{"compound": "orthorhombic Ru2Si", "space_group": "Pnma", "system": "(010) facet, 4.0 Å thick layer", "method": "BEEF-vdW", "work function [eV]": 4.93}
{"compound": "monoclinic Ba6RuPtPd8Au8", "space_group": "P2", "method": "r²SCAN+rVV10", "energy of formation [eV/atom]": -0.53}
{"compound": "monoclinic HgPb2Br4", "space_group": "C2/m", "system": "neutral point defect V_Pb, 35 atoms per supercell, pure elements as reference", "method": "DFT (LDA)", "remark": "doubtful: it includes the strain energy of another functional's geometry", "defect formation energy [eV]": 1.60}
{"compound": "MgCrF6", "space_group": "P312", "system": "(11-20) surface, 7.2 Å film", "method": "DFT-r2SCAN", "net moment [μB/atom]": 0.25}
{"compound": "rhombohedral SrPd2In", "space_group": "R-3m", "method": "DFT-PBEsol", "density of states within about 0.2 eV of the Fermi level [states/eV per atom]": 0.489, "shear modulus (Hill average) [GPa]": 26.48, "Young's modulus (Hill average) [GPa]": 68.37, "elastic constant C11 [GPa]": 133.3, "elastic constant C12 [GPa]": 63.21, "elastic constant C13 [GPa]": 22.07}
{"compound": "tetragonal TaFePt2", "space_group": "I4/mmm", "system": "neutral point defect V_Fe, 36 atoms per supercell, pure elements as reference", "method": "DFT-r2SCAN", "defect formation energy [eV]": 1.06}
{"compound": "K2SiH6", "space_group": "P-3m1", "system": "(11-20) surface, 5.3 Å film", "method": "DFT-PBEsol", "calculated band gap [eV]": 1.31}
{"compound": "hexagonal ordered Ti2CS0.5Se0.5", "space_group": "P-6m2", "system": "point defect As_S, substitution level 1/4", "method": "SevenNet-0 (machine-learned potential)", "substitution energy [eV]": 1.50}
{"compound": "orthorhombic Sr2Ag3Zn4Sn", "space_group": "C222", "system": "point defect Cd_Zn (site 1 of 3), substitution level 1/12", "method": "DFT-r2SCAN", "density of states within about 0.4 eV of the Fermi level [states/eV per atom]": 0.432}
{"compound": "hexagonal HfTe", "space_group": "P-6m2", "system": "(11-20) facet, 7.4 Å thick layer", "method": "DFT-HSE06", "remark": "doubtful: the gap is so narrow that the bands may be crossed or inverted", "calculated band gap [eV]": 0.09}
{"compound": "KLiCrO4", "space_group": "I-4", "system": "(100) surface, 13.8 Å film", "method": "r²SCAN+rVV10", "surface energy [J/m2]": 0.30}
{"compound": "breyite (CaSiO3)", "space_group": "P-1", "system": "Sr substituting for Ca (site 1 of 3), 1 in 6", "method": "DFT-HSE06", "substitution energy [eV]": 0.18}
{"compound": "rhombohedral Ga4Al2PAs5", "space_group": "R3", "method": "HISS+SOC", "calculated widest gap near the Fermi level [eV]": 1.931, "calculated gap between filled and empty levels [eV]": 1.931}
{"compound": "trigonal AuCu2InSn4", "space_group": "P-3m1", "system": "(10-10) facet, 11.3 Å thick layer", "method": "BEEF-vdW", "work function [eV]": 4.28}
{"compound": "hexagonal W2MoSe2Te4", "space_group": "P-6m2", "system": "neutral point defect W_Te (site 2 of 2), supercell of 36 atoms", "method": "rVV10", "calculated gap between filled and empty levels [eV]": 0.000}
{"compound": "hexagonal Au5Cu", "space_group": "P-62m", "system": "neutral point defect O_i, supercell of 36 atoms", "method": "DFT-HSE06", "remark": "doubtful", "density of states within about 0.4 eV of the Fermi level [states/eV per atom]": 0.276}